| crystal | space group | case | method | remark | result |
|---|---|---|---|---|---|
| TaNbW2S8 | Imm2 | - | PBE+D3(BJ) | - | density of electronic states g(E) within roughly 0.4 eV on either side of the Fermi level 0.344 states/eV per atom |
| monoclinic ordered TiSi0.625Ge0.375 | P2/m, No. 10 | neutral Si vacancy (site 4 of 4), 32-atom simulation cell | r²SCAN | - | density of electronic states g(E) within roughly 0.4 eV on either side of the Fermi level 0.597 states/eV per atom |
| HfTiNbN3 | C2 | P substituting for N (site 2 of 3), 1 in 15 | r²SCAN | - | density of electronic states g(E) within roughly 0.4 eV on either side of the Fermi level 0.370 states/eV per atom |
| monoclinic Ni7CoFe8 | P2/m, No. 10 | Ni-site Cu (site 4 of 5), doped with 7.14% copper | PBEsol | - | density of electronic states g(E) within roughly 0.4 eV on either side of the Fermi level 0.869 states/eV per atom; spin polarisation in the vicinity of the Fermi level -25.10 %; net magnetic moment of the simulation cell (spin only) 51.18 μ_B; largest atomic spin magnetic moment 2.549 μ_B |
| orthorhombic SnAgLiSbAs | Pmm2, No. 25 | - | PBE+D3 | - | density of electronic states g(E) within roughly 0.4 eV on either side of the Fermi level 0.223 states/eV per atom; alloy formation enthalpy from the P-4m2 parent compounds LiAgSnSb2 and LiAgSnAs2 10.20 meV per atom |
| hexagonal TaSiC2 | P6_3mc, No. 186 | neutral Ta vacancy, 32-atom simulation cell | PBEsol | - | density of electronic states g(E) within roughly 0.4 eV on either side of the Fermi level 0.270 states/eV per atom |
| ThAlPt2 | Cmcm | - | r²SCAN | - | density of electronic states g(E) within roughly 0.4 eV on either side of the Fermi level 0.566 states/eV per atom; highest Gamma-point phonon wavenumber of the calculated cell 308.1 cm⁻¹ |
| rhombohedral PdAg3Co4 | R-3m, No. 166 | - | WC | - | density of electronic states g(E) within roughly 0.4 eV on either side of the Fermi level 1.175 states/eV per atom; spin polarisation in the vicinity of the Fermi level -75.23 %; largest atomic spin magnetic moment 1.794 μ_B |
| cubic CoMn | Pm-3m, No. 221 | Co-site Pt, 1 in every 16 substituted | r²SCAN | - | density of electronic states g(E) within roughly 0.4 eV on either side of the Fermi level 0.754 states/eV per atom; spin polarisation in the vicinity of the Fermi level 65.62 %; net magnetic moment of the simulation cell (spin only) 66.03 μ_B; largest atomic spin magnetic moment 3.169 μ_B |
| hexagonal Zr3CN2 | P6_322, No. 182 | - | LDA | - | density of electronic states g(E) within roughly 0.4 eV on either side of the Fermi level 0.309 states/eV per atom |
| tetragonal NbTi2N3 | I4/mmm, No. 139 | Nb-site Sn, 1 in every 5 substituted | PBE+rVV10L | - | density of electronic states g(E) within roughly 0.4 eV on either side of the Fermi level 0.436 states/eV per atom |
| HfTi2VO8 | Cmmm | - | LDA | doubtful | density of electronic states g(E) within roughly 0.4 eV on either side of the Fermi level 0.292 states/eV per atom; spin polarisation in the vicinity of the Fermi level 74.75 % |
| Ta2TiC3 | I4/mmm | - | PBEsol | - | density of electronic states g(E) within roughly 0.4 eV on either side of the Fermi level 0.307 states/eV per atom |
| TaGaP | P-62m | - | LDA | - | density of electronic states g(E) within roughly 0.4 eV on either side of the Fermi level 0.482 states/eV per atom |
| trigonal Cd6S5Se | P-3m1, No. 164 | - | PBE | doubtful | density of electronic states g(E) within roughly 0.4 eV on either side of the Fermi level 0.079 states/eV per atom |
| monoclinic NiPdGeSi | P2_1/m, No. 11 | neutral Ge vacancy, 32-atom simulation cell | PBEsol | - | density of electronic states g(E) within roughly 0.4 eV on either side of the Fermi level 0.345 states/eV per atom |
| BaSrHgBi2 | Ima2 | - | PBE+D3 | - | density of electronic states g(E) within roughly 0.4 eV on either side of the Fermi level 0.263 states/eV per atom; alloy formation enthalpy from the Ibam parent compounds Ba2HgBi2 and Sr2HgBi2 10.04 meV per atom |
| CaCu4Pt | P-6m2 | - | r²SCAN | - | density of electronic states g(E) within roughly 0.4 eV on either side of the Fermi level 0.293 states/eV per atom; alloy formation enthalpy from the P6/mmm parent compounds CaCu5 and CaPt5 -116.7 meV per atom |
| monoclinic ordered BeHf0.25Ti0.75Si | P2/m, No. 10 | Ti-site Ta (site 3 of 3), 1 in every 6 substituted | PBEsol | - | density of electronic states g(E) within roughly 0.4 eV on either side of the Fermi level 0.263 states/eV per atom |
| tetragonal Hf8N5 | P-4m2, No. 115 | neutral O at an interstitial site, 26-atom simulation cell | r²SCAN | - | density of electronic states g(E) within roughly 0.4 eV on either side of the Fermi level 0.417 states/eV per atom |
| orthorhombic AlTiAs | Fdd2, No. 43 | at a (001) biaxial strain of +2.4%, indices referred to the ordered structure's axes | r²SCAN | - | density of electronic states g(E) within roughly 0.4 eV on either side of the Fermi level 0.359 states/eV per atom |
| Nb6Fe7 | R-3m | - | optB86b-vdW | - | density of electronic states g(E) within roughly 0.4 eV on either side of the Fermi level 1.226 states/eV per atom; spin polarisation in the vicinity of the Fermi level -7.03 %; largest atomic spin magnetic moment 1.171 μ_B |
| hexagonal WNbSe4 | P-6m2, No. 187 | neutral Se vacancy (next to 3 W), 24-atom simulation cell | GFN1-xTB (tight binding) | - | density of electronic states g(E) within roughly 0.4 eV on either side of the Fermi level 0.596 states/eV per atom |
| ZrTaCN | R3m | neutral N vacancy, 28-atom cell | PBE | - | density of electronic states g(E) within roughly 0.4 eV on either side of the Fermi level 0.336 states/eV per atom |